Calculated properties

At the PW91 level, orthorhombic PdCuSn8 [#21] shows a mean density of states in a window of roughly ±0.2 eV centred on E_F of 0.426 states/eV per atom. At the PBE+D3(BJ) level, trigonal silver thioaluminate (AgAlS2) [#156] shows a formation enthalpy of -0.84 eV/atom.